Computed values

PBEsol run on CaPb2Te3 in #71 finished: incompressibility = 44 GPa
r2SCAN run on InAl4PSb4 in #160 (remark: without LO-TO splitting) finished: ω_max(Γ) = 419 1/cm
r2SCAN+rVV10 run on Ta2AsP in Cm finished: calculated Eg = 0.00 eV
LDA run on LiNi2P2 in #139 finished: DOS near EF (about ±0.2 eV) = 0.478 states/eV per atom